DFT results

Task: estimate the r2SCAN result for K3AgCl4 in R3m.
Answer: ε_∞ (r2SCAN) 2.54